Simulation summary

1. MoFeGa (space group P-62m, hexagonal): DFT (r2SCAN) states at the Fermi level 0.44 per eV per atom